Simulation summary

PBEsol gives ZrSc2Al9 (space group P-3m1) (remark: doubtful) a mixing energy relative to ScAl3 and ZrAl3 in the Pm-3m structure of -2.753 meV per atom.